Calculated properties

1. the reaction Ru(PhEt)(chd)* → Ru(PhEt)* + chd* on Ru(10-15) precovered with 1.2 PhEt per nm², 1.69 nm² cell, PhEt: ethylbenzene, chd: 1,3-cyclohexadiene: harmonic transition-state theory on rev-vdW-DF2 (remark: this method missed its lab check on clean surfaces' barriers; close to its periodic image, so may depend on the cell's size; may be too fast, as any rise to the separated fragments isn't counted) log10 of the reaction probability per collision from the gas (300 °C, if the layer doesn't block it) 0.0